First-principles data

[SevenNet-0 (machine-learned potential)] Cd3Mg3S5Se [Pmm2]: bulk modulus K = 69 GPa
[GLLB-SC] BiSbTe3 [R3m], +1.5% [1-100] uniaxial strain: calculated E_gap = 0.3 eV
[DFT-PBEsol] CdGa2S4 [Fd-3m]: ε_s = 15 [measured: CdGa2S4 (I-4): static permittivity = 9.6 (along c, 300 K)]
[DFT (r2SCAN)] LaYO3 [P3m1]: E_form = -3.8 eV/atom
[DFT-PBEsol] WMoSi4 [C2/m], +2% [100] uniaxial strain: unit cell dimension a = 8.627 Å, lattice parameter b = 3.188 Å, unit-cell parameter c = 6.405 Å, ρ_calc = 8.014 g/cm³, mean NN distance = 2.602 Å, distance from tungsten to the closest atom in its first coordination shell = 2.603 Å
[EDIP (force field)] 6H-SiC: energy relative to the P3m1 phase = 0.00 meV atom⁻¹
[PET-OMat-S (machine-learned potential)] Au [Fm-3m], +1.6% [001] uniaxial strain: ΔE vs. the undeformed cell = 0.137 meV atom⁻¹, σ_uniaxial (tensile > 0) = 0.214 GPa
[DFT-PBE] In2ClBr [Amm2] (remark: doubtful: it includes the strain energy of another functional's geometry): E_form = -0.8 eV/atom